Computed values

## polar orthorhombic (Pca21) Hf0.5Zr0.5O2 with Sr on 6.25% of the cation sites and compensating vacancies on 3.12% of the O sites, (001) film at 0% biaxial strain, one quasi-random Hf15Zr15Sr2O62 cell, uniform polarization reversal with the polar and spacer layers swapping roles
r2SCAN results
remark: the same calculation in r2SCAN+rVV10 missed its lab check; real films switch at far lower fields
theoretical intrinsic coercivity from the steepest slope of the polarization-reversal path, forward: 6.6 MV/cm
ideal coercive field from the steepest point of the switching energy profile, backward: 3.6 MV/cm

## cation-codoped polar orthorhombic Hf0.5Zr0.5O2 containing Mg (6.25% of cation sites) and W (6.25% of cation sites), stress-free, one quasi-random Hf14Zr14Mg2W2O64 cell, uniform polarization reversal through the tetragonal structure
r²SCAN+rVV10 results
remark: this method missed its lab check; the tetragonal structure is distorted; real films switch at far lower fields
theoretical intrinsic coercivity from the steepest slope of the polarization-reversal path, forward: 12.0 MV/cm
ideal coercive field from the steepest point of the switching energy profile, backward: 11.6 MV/cm

## wurtzite GaN with Sr on 4.17% of the cation sites and Sn on 4.17% of the cation sites, stress-free, one quasi-random Ga44Sr2Sn2N48 cell, uniform polarization reversal through the layered hexagonal structure
r2SCAN results
remark: the same calculation in r2SCAN+rVV10 missed its lab check; real films switch at far lower fields
theoretical intrinsic coercivity from the steepest slope of the polarization-reversal path, forward: 37.7 MV/cm
ideal coercive field from the steepest point of the switching energy profile, backward: 37.2 MV/cm

## Pca2₁ ZrO2 with an uncompensated oxygen-vacancy concentration of 3.12% of the O sublattice, (111) film at -2% biaxial strain, Zr32O62 cell, uniform polarization reversal with oxygen crossing the cation planes, through Pbcm
r²SCAN+rVV10 results
remark: this method missed its lab check; real films switch at far lower fields
theoretical intrinsic coercivity from the steepest slope of the polarization-reversal path, forward: 10.9 MV/cm
ideal coercive field from the steepest point of the switching energy profile, backward: 11.2 MV/cm

## cation-codoped polar orthorhombic Hf0.5Zr0.5O2 containing Ba (6.25% of cation sites) and Ta (12.5% of cation sites), stress-free, one quasi-random Hf13Zr13Ta4Ba2O64 cell, uniform polarization reversal through the tetragonal structure
PBEsol results
remark: the same calculation in r2SCAN+rVV10 missed its lab check; real films switch at far lower fields
theoretical intrinsic coercivity from the steepest slope of the polarization-reversal path, forward: 10.9 MV/cm
ideal coercive field from the steepest point of the switching energy profile, backward: 13.2 MV/cm

## polar orthorhombic (Pca21) ZrO2 with Lu on 6.25% of the cation sites and compensating vacancies on 1.56% of the O sites, (001) film at +2% biaxial strain, one quasi-random Zr30Lu2O63 cell, uniform polarization reversal with oxygen crossing the cation planes, through Pbcm
r²SCAN+rVV10 results
remark: this method missed its lab check; real films switch at far lower fields
theoretical intrinsic coercivity from the steepest slope of the polarization-reversal path, forward: 14.7 MV/cm
ideal coercive field from the steepest point of the switching energy profile, backward: 14.1 MV/cm

## wurtzite BeO with Mg on 25% of the cation sites, stress-free, one quasi-random Be36Mg12O48 cell, uniform polarization reversal through the layered hexagonal structure
r2SCAN results
remark: the same calculation in r2SCAN+rVV10 missed its lab check; real films switch at far lower fields
theoretical intrinsic coercivity from the steepest slope of the polarization-reversal path, forward: 38.0 MV/cm
ideal coercive field from the steepest point of the switching energy profile, backward: 36.1 MV/cm

## Be-doped polar orthorhombic Hf0.5Zr0.5O2 (Pca2₁) with Be on 3.12% of cation sites and charge-compensating vacancies on 1.56% of O sites, (001) film at -2% biaxial strain, one quasi-random Zr16Hf15BeO63 cell, uniform polarization reversal with the polar and spacer layers swapping roles
LDA results
remark: the same calculation in r2SCAN+rVV10 missed its lab check; real films switch at far lower fields
theoretical intrinsic coercivity from the steepest slope of the polarization-reversal path, forward: 10.1 MV/cm
ideal coercive field from the steepest point of the switching energy profile, backward: 10.0 MV/cm

## polar orthorhombic (Pca21) Hf0.75Zr0.25O2 with Al on 6.25% of the cation sites and compensating vacancies on 1.56% of the O sites, stress-free, one quasi-random Hf23Zr7Al2O63 cell, uniform polarization reversal with the polar and spacer layers swapping roles
PBEsol results
remark: the same calculation in r2SCAN+rVV10 missed its lab check; real films switch at far lower fields
theoretical intrinsic coercivity from the steepest slope of the polarization-reversal path, forward: 9.8 MV/cm
ideal coercive field from the steepest point of the switching energy profile, backward: 7.6 MV/cm

## calcium- and silicon-codoped wurtzite GaN, with 16.7% and 16.7% of cation sites occupied, respectively, (0001) film at 0% biaxial strain, one quasi-random Ga32Ca8Si8N48 cell, uniform polarization reversal through the layered hexagonal structure
r2SCAN results
remark: the same calculation in r2SCAN+rVV10 missed its lab check; real films switch at far lower fields
theoretical intrinsic coercivity from the steepest slope of the polarization-reversal path, forward: 43.6 MV/cm
ideal coercive field from the steepest point of the switching energy profile, backward: 48.2 MV/cm

## polar orthorhombic (Pca21) ZrO2 with Nb on 6.25% of the cation sites and N on 3.12% of the anion sites, stress-free, one quasi-random Zr30Nb2O62N2 cell, uniform polarization reversal through the tetragonal structure
r²SCAN+rVV10 results
remark: this method missed its lab check; real films switch at far lower fields
theoretical intrinsic coercivity from the steepest slope of the polarization-reversal path, forward: 8.7 MV/cm
ideal coercive field from the steepest point of the switching energy profile, backward: 10.2 MV/cm